Simulation summary

magnesium oxide, C on the O site, -2 charge state, excluding phonon scattering by free carriers | HSE06 (partly with r²SCAN force constants) + T-matrix and Boltzmann transport (remark: the same calculation in r2SCAN missed its lab check on dopants that give free carriers; the defect's scattering is probably a little low) | κph (T = 300 K, n_def = 1 × 10¹⁷ cm⁻³): 54.8 W/m·K | lattice thermal conductivity κL (300 K, 1e18 defects/cm³): 54.7 W/m·K | phonon contribution to the thermal conductivity at room temperature with 1 × 10¹⁹ defects per cm³: 53.7 W/m·K | κL at room temperature with 1 × 10²⁰ defects/cm³: 46.5 W/m·K | lattice thermal conductivity (LTC) with 1 × 10^21 defects/cm^3 at room temperature: 29.8 W/m·K